An ordered monolayer of the amine C8H19N (R-NH2 → RNH2*, R = octyl) on Al(111) (clean surface) (4.15 molecules per nm², 2 per cell) was studied in r²SCAN+rVV10 on rev-vdW-DF2 geometries (remark: not checked against measurements; a thicker slab binds a little more weakly), where its reaction energy per molecule relative to the uncoated surface and gas-phase molecules (negative = favorable) equals -1.26 eV. The reaction Al-O + NH3 → Al-NH2 + H-O of one molecule with one Al-O bond in non-crystalline LaAlO3 (at one 1.78 Å bond picked for a low transition state and for a low product, with the attacked Al bonded to 4 O, and the leaving O to 3 Al and 1 La at angles of 91°, 92° and 175° to the bond, at the transition state) was studied in r²SCAN+rVV10 (remark: a learned potential made the glass; other bonds change too), where its Bader charge on the attacked Al atom equals 2.47 e, its leaving O Bader charge equals -1.55 e, its AIM charge on the nitrogen atom from the reactant molecule equals -1.63 e and its Bader charge on the transferred H atom equals 0.58 e.